Calculated properties

| Formula | Symmetry | System | Theory | Remark | Result |
|---|---|---|---|---|---|
| cubic ruthenium monosilicide | Pm-3m, cubic | shear plane (110), shear direction [001], constant isotropic confining pressure 4 GPa, all other stresses relaxed, stress and strain zeroed after pressurization | r2SCAN | past the first instability in r2SCAN | strain normal to the plane (at 35% shear strain) 9.8 % |
| cubic KTO | Pm-3m, cubic | cubic perovskite structure, relaxed shear deformation along [1-10] on (110) | r2SCAN | past the first instability in r2SCAN | strain normal to the plane (at 21% shear strain) 6.0 %; strain normal to the plane (at 24.5% shear strain) 7.9 %; strain normal to the plane (at 28% shear strain) 9.9 %; strain normal to the plane (at 31.5% shear strain) 12.0 %; strain normal to the plane (at 35% shear strain) 14.0 %; strain normal to the plane (at 38.5% shear strain) 15.9 % |
| cubic cadmium telluride | F-43m, cubic | pure shear stress on the (001) plane in the [100] direction | r2SCAN | - | strain normal to the plane (at 1.4% shear strain) 0.0 %; strain normal to the plane (at 3.5% shear strain) 0.1 %; strain normal to the plane (at 7% shear strain) 0.6 %; strain normal to the plane (at 10.5% shear strain) 1.2 %; strain normal to the plane (at 14% shear strain) 2.0 %; strain normal to the plane (at 17.5% shear strain) 3.1 % |
| cubic cerium dioxide | Fm-3m, cubic | C1 fluorite lattice, fully relaxed shear along [100] on the (001) plane | r2SCAN | past the first instability in r2SCAN | strain normal to the plane (at 49% shear strain) 10.3 % |
| cubic boron arsenide | F-43m, cubic | (111)[11-2] shear superimposed on a constant hydrostatic tensile stress of 2 GPa, other stress components relaxed, stress and strain relative to the hydrostatic state | r2SCAN | - | strain normal to the plane (at 1.4% shear strain) 0.0 %; strain normal to the plane (at 3.5% shear strain) 0.0 %; strain normal to the plane (at 7% shear strain) 0.2 %; strain normal to the plane (at 10.5% shear strain) 0.3 %; strain normal to the plane (at 14% shear strain) 0.6 %; strain normal to the plane (at 17.5% shear strain) 0.8 % |